Within DFT-r2SCAN, trigonal V₆C₅ (T = 300 K) is found to have a third- to second-order force ratio F3/F2 in percent at classical thermal displacements of 11, a 4ph percentage of the scattering rate of heat-carrying modes of 2 and a coherence contribution to lattice thermal conductivity in percent of 2.